MgP<sub>2</sub> (P4<sub>3</sub>2<sub>1</sub>2) | r²SCAN | wavenumber of the most intense Raman band 147 cm-1 | percentage of the total Raman spectral area in the strongest line 18 | absolute Raman scattering efficiency of the strongest line 450 ×10⁻⁹ per cm per sr | spectrally integrated Raman efficiency (all bands) 2500 ×10⁻⁹ per cm per sr | average electronic permittivity ε<sub>el</sub> 6.88